- YCuGe in No. 186: MACE-MPA-0 (machine-learned potential) Voigt–Reuss–Hill shear modulus 44.12 GPa, Hill-averaged Young's modulus 111.8 GPa, elastic tensor component C11 179.0 GPa, elastic tensor component C12 54.24 GPa, elastic tensor component C13 66.26 GPa, elastic tensor component C33 71.35 GPa
- MgPt₂Al in No. 139: MACE-MPA-0 (machine-learned potential) Voigt–Reuss–Hill shear modulus 57.13 GPa, Hill-averaged Young's modulus 153.2 GPa, elastic tensor component C11 226.7 GPa, elastic tensor component C12 109.9 GPa, elastic tensor component C13 143.0 GPa, elastic tensor component C33 203.6 GPa
- K₂InGaH₄ in No. 38: SG4 Voigt–Reuss–Hill shear modulus 10.67 GPa, Hill-averaged Young's modulus 26.63 GPa, maximum zone-centre vibrational frequency of the computational cell 1580 cm^-1, E_mix (ref. KGaH₂ and KInH₂, both Cmcm) 4.299 meV per atom, Poisson's ratio (Voigt–Reuss–Hill average) 0.248, polycrystalline longitudinal elastic wave velocity v_l 3.345 km/s
- TaTiHf₂Nb₂Si₄ in No. 10: PET-OMat-S (machine-learned potential) Voigt–Reuss–Hill shear modulus 103.4 GPa, Hill-averaged Young's modulus 257.2 GPa, maximum zone-centre vibrational frequency of the computational cell 458.0 cm^-1, E_mix (ref. TaTiNb₄Si₄ and TaTiHf₄Si₄, both P4/m) 4.057 meV per atom, Poisson's ratio (Voigt–Reuss–Hill average) 0.244, polycrystalline longitudinal elastic wave velocity v_l 5.865 km/s
- Ba₂SiGeO₆ in No. 4: DFT (PBEsol) Voigt–Reuss–Hill shear modulus 27.51 GPa, Hill-averaged Young's modulus 71.20 GPa, maximum zone-centre vibrational frequency of the computational cell 984.1 cm^-1, E_mix (ref. BaSiO₃ and BaGeO₃, both P212121) 3.824 meV per atom, Poisson's ratio (Voigt–Reuss–Hill average) 0.294, polycrystalline longitudinal elastic wave velocity v_l 4.428 km/s
- HfWGaC in No. 164: PET-OMAD-S (machine-learned potential) Voigt–Reuss–Hill shear modulus 101.8 GPa, Hill-averaged Young's modulus 254.1 GPa, elastic tensor component C11 292.4 GPa, elastic tensor component C12 100.6 GPa, elastic tensor component C13 116.9 GPa, elastic tensor component C33 259.4 GPa
- K2AuP in Cmcm: DFT (PBEsol) Voigt–Reuss–Hill shear modulus 11.60 GPa, Hill-averaged Young's modulus 30.13 GPa, Poisson's ratio (Voigt–Reuss–Hill average) 0.298, polycrystalline longitudinal elastic wave velocity v_l 2.944 km/s, shear sound speed (polycrystalline) 1.578 km/s
- SnPbSSe in No. 8: MACE-MPA-0 (machine-learned potential) Voigt–Reuss–Hill shear modulus 14.55 GPa, Hill-averaged Young's modulus 38.62 GPa, maximum zone-centre vibrational frequency of the computational cell 192.8 cm^-1, E_mix (ref. Pb₂SSe and Sn₂SSe, both C2/m) 0.598 meV per atom, Poisson's ratio (Voigt–Reuss–Hill average) 0.327, polycrystalline longitudinal elastic wave velocity v_l 2.947 km/s